DFT results

## formation of Ta(HF)N* from Ta(NH)F* on the N-terminated (10-11) facet of ε-phase TaN
harmonic transition-state theory on r2SCAN+rVV10//rev-vdW-DF2 results
remark: the same calculation in rev-vdW-DF2 missed its lab check on barriers; no saddle, and the path may rise further
decadic logarithm of the forward rate coefficient in s⁻¹ at 200 °C: -20.1
decadic logarithm of the forward rate coefficient in s⁻¹ at 300 °C: -14.1
decadic logarithm of the forward rate coefficient in s⁻¹ at 400 °C: -9.9

## dissociation of adsorbed SiSiSi into adsorbed Si2 and Si on Mo(110)
harmonic transition-state theory on rev-vdW-DF2 results
remark: this method missed its lab check on barriers; no saddle, as the path falls straight to the products
decadic logarithm of the forward rate coefficient in s⁻¹ at 200 °C: 6.9
decadic logarithm of the forward rate coefficient in s⁻¹ at 300 °C: 7.9
decadic logarithm of the forward rate coefficient in s⁻¹ at 400 °C: 8.6
log10 of the reverse reaction rate per site in s⁻¹ at unit coverages and 300 °C: 6.5

## the reaction MoH* → Mo* + H* on Mo/N-terminated β-Mo2N(001)
harmonic transition-state theory on RPBE//rev-vdW-DF2 results
decadic logarithm of the forward rate coefficient in s⁻¹ at 200 °C: 9.3
decadic logarithm of the forward rate coefficient in s⁻¹ at 300 °C: 10.1
decadic logarithm of the forward rate coefficient in s⁻¹ at 400 °C: 10.6
log10 of the reverse reaction rate per site in s⁻¹ at unit coverages and 300 °C: 11.5

## *RuCl(CO)2 → *Ru(CO)2 + *Cl on RuAl(100) (Al-terminated)
harmonic transition-state theory on optB88-vdW//rev-vdW-DF2 results
remark: the same calculation in rev-vdW-DF2 missed its lab check on barriers
decadic logarithm of the forward rate coefficient in s⁻¹ at 200 °C: 10.8
decadic logarithm of the forward rate coefficient in s⁻¹ at 300 °C: 11.1
decadic logarithm of the forward rate coefficient in s⁻¹ at 400 °C: 11.4
log10 of the reverse reaction rate per site in s⁻¹ at unit coverages and 300 °C: 7.2

## dissociation of adsorbed BHCl into adsorbed BH and Cl on Ir(111)
harmonic transition-state theory on r2SCAN+rVV10//rev-vdW-DF2 results
remark: the same calculation in rev-vdW-DF2 missed its lab check on barriers
decadic logarithm of the forward rate coefficient in s⁻¹ at 200 °C: 12.2
decadic logarithm of the forward rate coefficient in s⁻¹ at 300 °C: 12.4
decadic logarithm of the forward rate coefficient in s⁻¹ at 400 °C: 12.5
log10 of the reverse reaction rate per site in s⁻¹ at unit coverages and 300 °C: 5.9

## dissociation of adsorbed SiClI2 into SiClI* and I* on Si-terminated t-MoSi2(112) (tetragonal)
harmonic transition-state theory on rev-vdW-DF2 results
remark: this method missed its lab check on barriers
decadic logarithm of the forward rate coefficient in s⁻¹ at 200 °C: 11.9
decadic logarithm of the forward rate coefficient in s⁻¹ at 300 °C: 11.9
decadic logarithm of the forward rate coefficient in s⁻¹ at 400 °C: 12.0
log10 of the reverse reaction rate per site in s⁻¹ at unit coverages and 300 °C: 8.4

## reaction Ru(cyclo[C(CH(CH3)2)CHCHC(CH2)CHCH])(tmm)* → Ru(tmm)* + cyclo[C(CH(CH3)2)CHCHC(CH2)CHCH]* on Ru(0001), tmm: trimethylenemethane
harmonic transition-state theory on rev-vdW-DF2 results
remark: this method missed its lab check on barriers; close to its periodic image, so may depend on the cell's size; the barrier may be too low, as DFT didn't follow the whole path
decadic logarithm of the forward rate coefficient in s⁻¹ at 200 °C: 4.3
decadic logarithm of the forward rate coefficient in s⁻¹ at 300 °C: 5.7
decadic logarithm of the forward rate coefficient in s⁻¹ at 400 °C: 6.6
log10 of the reverse reaction rate per site in s⁻¹ at unit coverages and 300 °C: 3.7

## the reaction CH3N(C)CH2CN(CH2)CH3* → CH3N(C)CH2CN(CH)CH3* + H* on Ni(111)
harmonic transition-state theory on optB88-vdW//rev-vdW-DF2 results
remark: the same calculation in rev-vdW-DF2 missed its lab check on barriers
decadic logarithm of the forward rate coefficient in s⁻¹ at 200 °C: 7.8
decadic logarithm of the forward rate coefficient in s⁻¹ at 300 °C: 8.8
decadic logarithm of the forward rate coefficient in s⁻¹ at 400 °C: 9.6
log10 of the reverse reaction rate per site in s⁻¹ at unit coverages and 300 °C: 7.4

## fragmentation of adsorbed Mo(C6H6)2 into Mo(C6H6) and C6H6 adspecies on Si-terminated Mo3Si(110)
harmonic transition-state theory on RPBE//rev-vdW-DF2 results
remark: the path may rise further; only an estimate, as no saddle converged
decadic logarithm of the forward rate coefficient in s⁻¹ at 200 °C: -7.5
decadic logarithm of the forward rate coefficient in s⁻¹ at 300 °C: -3.8
decadic logarithm of the forward rate coefficient in s⁻¹ at 400 °C: -1.2
log10 of the reverse reaction rate per site in s⁻¹ at unit coverages and 300 °C: -20.3
reactive sticking coefficient at 300 °C (log10): -20.4

## reaction SiC* → C* + Si* on Si-terminated C54-TiSi2(111)
harmonic transition-state theory on RPBE//rev-vdW-DF2 results
decadic logarithm of the forward rate coefficient in s⁻¹ at 200 °C: -0.4
decadic logarithm of the forward rate coefficient in s⁻¹ at 300 °C: 2.0
decadic logarithm of the forward rate coefficient in s⁻¹ at 400 °C: 3.6

## reaction Ni(acac)2* → Ni(acac)* + acac* on Al/Ni-terminated NiAl(110) precovered with 12.2 Al per nm², 1.64 nm² cell, acac: acetylacetonate
harmonic transition-state theory on r2SCAN+rVV10//rev-vdW-DF2 results
remark: the same calculation in rev-vdW-DF2 missed its lab check on clean surfaces' barriers; an adsorbed state may be short-lived; the barrier may be far too high, as the path may not begin at the reactant's lowest pose; the saddle has no imaginary mode on a rigid slab; the saddle is mainly another motion than the bond's breaking; may be too fast, as any rise to the separated fragments isn't counted
decadic logarithm of the forward rate coefficient in s⁻¹ at 200 °C: 12.4
decadic logarithm of the forward rate coefficient in s⁻¹ at 300 °C: 12.8
decadic logarithm of the forward rate coefficient in s⁻¹ at 400 °C: 13.0

## the reaction CH3N* → CH3* + N* on Rh(111)
harmonic transition-state theory on r2SCAN+rVV10//rev-vdW-DF2 results
remark: the same calculation in rev-vdW-DF2 missed its lab check on barriers; the slab's lower magnetic state isn't used
decadic logarithm of the forward rate coefficient in s⁻¹ at 200 °C: -3.3
decadic logarithm of the forward rate coefficient in s⁻¹ at 300 °C: -0.4
decadic logarithm of the forward rate coefficient in s⁻¹ at 400 °C: 1.7
log10 of the reverse reaction rate per site in s⁻¹ at unit coverages and 300 °C: -0.2